* η-manganese(II) nitride (I4/mmm, tetragonal), (001) biaxial strain, ε = +1.5%: DFT-r2SCAN strain normal to the (001) plane -0.400 %
* D03 GaFe3 (Fm-3m, cubic), strained +2.25% in shear between [001] and [110]: DFT-r2SCAN mean distance to the nearest neighbour 2.482 Å, shortest distance from Fe to its first shell of neighbours 2.482 Å, longest distance from Fe to its first shell of neighbours 2.536 Å
* tetragonal NiRhP (P4/nmm, tetragonal): WC density of states within about 0.2 eV of the Fermi level 0.137 states/eV per atom
* SrAg2PbS4 (I-42m): DFT-HSE06 calculated band gap 0.00 eV
* KAgAlGaS4 (I-4): DFT-PBEsol static permittivity 8.3
* trigonal Ge2NiCl6 (P-3, trigonal): rVV10 (remark: without LO-TO splitting) top optical phonon 266 cm⁻¹
* orthorhombic HgNa2SiS2Se2 (Fmm2, orthorhombic): DFT-r2SCAN lattice constant a 7.942 Å, lattice constant b 8.149 Å, lattice constant c 13.00 Å, density 3.922 g/cm³, mean distance to the nearest neighbour 2.377 Å
* tetragonal Cs2NaKSe2 (P4mm, tetragonal): DFT-HSE06 calculated smallest direct gap 2.306 eV, median energy of the optical transitions 5.926 eV
* tetragonal zinc sulfide (P4_2/mnm, tetragonal): PET-OMat-S (machine-learned potential) mean lattice thermal conductivity at 300 K 14.32 W/(m K), lattice thermal conductivity across the c axis at 300 K 12.78 W/(m K), lattice thermal conductivity along the c axis at 300 K 17.40 W/(m K), mean lattice thermal conductivity at 300 K with a single isotope of each element 14.96 W/(m K) [measured: ZnS (phase not stated): thermal conductivity 0.27 W/(cm K) (300 K, pulse method), thermal conductivity 27 W/(m K) (grade ZnS(m)); ZnS (wurtzite, P63mc): thermal conductivity 27 W/(m K) (in the basal plane)]
* tetragonal VAgBeO4 (I-4, tetragonal): LDA+U (remark: doubtful) mean electron mass 2.12 electron masses
* trigonal barium arsenide (P-3m1, trigonal): BEEF-vdW volume 39.1 Å³ per atom
* tetragonal InMgZr2 (I4/mmm, tetragonal): DFT (LDA) energy of formation -0.24 eV per atom
* monoclinic AsSeBr (P2_1/m, monoclinic): rVV10 bulk modulus 26 GPa
* stannite CoCu2GeSe4, keeping the Cu2CoSnSe4 lattice: DFT-r2SCAN net moment 0.00 μB per atom
* HfTaGaC (P-3m1): PET-OMAD-S (machine-learned potential) (remark: without LO-TO splitting) top optical phonon 655 cm⁻¹
* monoclinic MoW3S7O (Pm, monoclinic): HSE06+D3(BJ) calculated band gap 1.23 eV